Sr2AgGa [Amm2], (010) surface, 6.8 Å film / r2SCAN+SOC (remark: doubtful: it includes the strain energy of another functional's geometry) / surface energy: 0.7 J/m^2
Heusler TaNi₂Ga, (110) surface, 10.4 Å film / SCAN+rVV10 (remark: doubtful: it includes the strain energy of another functional's geometry) / surface energy: 2.4 J/m^2
YPtAl [Pnma], (010) surface, 4.4 Å film / MACE-MPA-0 (machine-learned potential) / surface energy: 1.3 J/m^2
Ir5Rh [Amm2], (110) surface, 5.8 Å film / DFT (PBEsol) / surface energy: 2.9 J/m^2
Ti₃B₃N [No. 63], (001) surface, 4.5 Å film / HISS (remark: doubtful: it includes the strain energy of another functional's geometry) / surface energy: 3.6 J/m^2
Ti₆In₂N [No. 225], (111) surface, 19.1 Å film / DFT (PBEsol) / surface energy: 1.9 J/m^2
ScMoO₂ [No. 166], (112̄0) surface, 6.0 Å film / vdW-DF-cx (remark: doubtful: it includes the strain energy of another functional's geometry) / surface energy: 0.6 J/m^2
dialuminum tritelluride [No. 9], (010) surface, 12.7 Å film / DFT (PBEsol) / surface energy: 0.3 J/m^2
Ag₅Al₃ [No. 160], (112̄0) surface, 5.8 Å film / DFT (r2SCAN) / surface energy: 1.0 J/m^2
RaS₂ [No. 15], (010) surface, 9.6 Å film / optB86b-vdW (remark: doubtful: it includes the strain energy of another functional's geometry) / surface energy: 0.7 J/m^2
IrCoPtAl [No. 99], (110) surface, 3.9 Å film / PET-OMat-S (machine-learned potential) / surface energy: 1.9 J/m^2
D024 TiPt₃ [No. 194], (0001) surface, 11.2 Å film / HSEsol (remark: doubtful: it includes the strain energy of another functional's geometry) / surface energy: 2.3 J/m^2